Computed values

titanium copper oxide Ti4CuO2 (P-3m1); DFT-r2SCAN; heat of formation -1.58 eV per atom